First-principles data

PET-OMAD-S+D3(BJ) (machine-learned potential) gives Hf$_{3}$TiS$_{8}$ [P2/m] an incompressibility of 48 GPa. EAM (force field) predicts that PtAl$_{4}$ [I4/m] has an incompressibility of 141 GPa. SevenNet-0 (machine-learned potential) predicts that W$_{7}$Re [C2/m] has an incompressibility of 308 GPa. MACE-MPA-0 (machine-learned potential) predicts that CoPdCu [P$\bar{3}$m1] has an incompressibility of 165 GPa. PET-OMAD-S (machine-learned potential) predicts that wurtzite InAs [P6$_{3}$mc] has an incompressibility of 52 GPa. When InAs (F-43m) is measured, the bulk modulus is 58.4 GPa. optB86b-vdW gives L12 ScIr$_{3}$ [Pm$\bar{3}$m] an incompressibility of 261 GPa. SevenNet-0+D3(BJ) (machine-learned potential) predicts that Tl$_{2}$Ga$_{2}$Se$_{3}$Te [P3m1] has an incompressibility of 26 GPa. PBEsol gives TiTaRuPt [Pmmm] an incompressibility of 247 GPa.